{"formula": "YCu4Al8", "sg": "I4/mmm", "case": "r2SCAN structure", "xc": "r²SCAN + Boltzmann transport with a constant mean free path", "remark": "this method missed its lab check; a component's sign depends on the scattering that is assumed; the bands' parts of the mean Hall coefficient nearly cancel, so unequal scattering could change even its sign", "weak-field ordinary Hall coefficient at 295 K with the magnetic field along the a axis [×10⁻¹⁰ m³/C]": 1.48, "low-field ordinary R_H (295 K, H ∥ c) [×10⁻¹⁰ m³/C]": -2.26, "ordinary ⟨R_H⟩ (295 K, B → 0, orientation average) [×10⁻¹⁰ m³/C]": 0.234}
{"formula": "chlorinated rutile TiO2(110), with 2.6 terminal Cl and 2.6 bridging Cl per nm²", "xc": "HSE06//r²SCAN+rVV10", "remark": "this level lies at the slab's back; a thin slab's edges, which may be those of its other face", "conduction band edge energy on the absolute vacuum scale [eV]": -5.75}
{"formula": "atomic oxygen on Ru(0001) precovered with a monolayer of H at fcc hollow sites", "case": "θ = 0.99 nm⁻²", "xc": "RPA@PBEsol//r²SCAN+rVV10", "remark": "not checked against measurements; at best metastable, as a reacted form is lower in r2SCAN+rVV10; a bond of the surface opens", "adsorption energy (negative if bound) [eV]": -3.15}
{"formula": "InGaZnO₄ in a low-density amorphous state at 5.53 g/cm³", "case": "O atom (bonded to 1 Ga and 2 Zn; to 1 Ga and 3 Zn without the defect; 2.85 Å from the defect) at an O vacancy (charge 0; the missing O was bonded to 1 Ga and 3 Zn; nearest metals Zn at 1.7 Å, Ga at 1.8 Å, Zn at 2.2 Å, Zn at 3.3 Å and Zn at 3.5 Å)", "xc": "r2SCAN", "remark": "such values missed their lab check; a learned potential made the glass", "¹⁷O quadrupolar coupling constant C_Q [MHz]": 4.35, "quadrupolar asymmetry": 0.06}
{"formula": "sapphire (Al₂O₃)", "case": "iron substitutional on aluminum (FeAl), charge 0, spin 5/2, about C3 symmetry, nucleus: Al with 6 O at 1.85 to 1.98 Å, 3.47 Å from the atom with the most spin, mean of 3 alike", "xc": "DD-PBE0 on HSE06 geometries", "atomic spin population (Voronoi partitioning) [electrons]": 0.003}
{"formula": "β phase of the clean GaAs(001)-c(4×4) surface", "case": "reaction As2(g) → As2* (adsorption of a growth species), surface supercell of 1.28 nm²", "xc": "rev-vdW-DF2//r²SCAN+rVV10", "remark": "not checked against measurements; a bond of the slab itself opens; includes a rearrangement of the surface", "E_ads (negative for exothermic adsorption) [eV]": -1.02}
{"formula": "the reaction SiClN(C(CH3)(NCH3))(CH3)* → SiN(C(CH3)(NCH3))(CH3)* + Cl* on Si-terminated MnP-type RhSi(011) (axes b < a < c)", "xc": "rev-vdW-DF2", "remark": "this method missed its lab check; the saddle has no imaginary mode on a rigid slab", "forward activation barrier from the adsorbed reactant [eV]": 0.26}
{"formula": "beta-Ga2O3", "sg": "C2/m", "case": "P on Ga's site, tetrahedral Ga site, charge +2, no free-carrier scattering, 1e20 defects/cm³, averaged over directions", "xc": "HSE06 (partly with r²SCAN force constants) + T-matrix and Boltzmann transport", "remark": "the same calculation in r2SCAN missed its lab check on dopants that give free carriers", "κ_lat at room temperature with the defects modeled as pure mass disorder [W/m·K]": 15.9}
{"formula": "HfF₄(100) slab", "case": "reaction Hf(CH3)2* + 2 F* → Hf vacancy + HfF2(CH3)2(g) at a top Hf atom (originally bonded to 6 F), cell area 1.52 nm²", "xc": "HSE06-D3(BJ)//r²SCAN+rVV10", "remark": "not checked against measurements", "desorption energy of the etching product [eV]": 3.00}
{"formula": "aqueous oxidation of the Si-Si bond of SiH2(OH)-SiH2PH2 (a cluster model of phosphorus-doped silicon) by HO2⁻", "case": "3 additional explicit water molecules, 1 M etchant, stepwise oxidation", "xc": "ωB97M-V/C-PCM//B3LYP-D4", "remark": "this method missed its lab check; the change with temperature is unreliable", "log10 of the reaction rate per bond in 1/s from the Eyring equation at 80 °C with 1 M etchant": 8.5}
{"formula": "electron-impact ion-pair formation from gas-phase SbH₂(SiH₃) producing SbH₂⁻ and SiH₃⁺", "xc": "ωB97M-V//ωB97X-D3(BJ)", "remark": "not checked against measurements", "thermochemical threshold E_th(0 K) [eV]": 9.12}
{"formula": "Si(100)-(2×1), with one Cl on each dimer atom", "case": "etch step (*Si)SiCl3 + HCl(g) → *SiH + SiCl4(g) (HCl breaking the last Si-Si back bond; once the site has reacted with 2 Cl2; Ge in place of one of the site's Si neighbours), 1.18 nm² cell", "xc": "rev-vdW-DF2//r²SCAN+rVV10", "remark": "not checked against measurements; includes the strain of a crowded layer", "adsorption energy of the reactant in the initial state, negative when bound [eV]": -0.21}